According to DFT-HSE06, CrW3P6O24 in #1 has a theoretical smallest direct band-gap energy Eg,dir of 1.55 eV.

According to DFT-r2SCAN, Bi2CdPtO6 (bismuth cadmium platinum oxide) in #146 has a hole effective mass in the ab plane of 1.9 m₀ and a m*h,∥c of 4.4 m₀.

According to DFT-r2SCAN, ZrTi2 in Cmcm has a mean Bader charge on zirconium atoms of -0.24 e and a mean Bader charge on titanium atoms of 0.12 e.

According to r2SCAN+rVV10, Sb4As3Se in #6 has an absorptive part of the interband relative permittivity at 0.5 eV of 80, an absorptive part of the interband relative permittivity at 0.75 eV of 71, an absorptive part of the interband relative permittivity at 1 eV of 61, an absorptive part of the interband relative permittivity at 1.25 eV of 58, an absorptive part of the interband relative permittivity at 1.5 eV of 57 and an absorptive part of the interband relative permittivity at 2 eV of 40.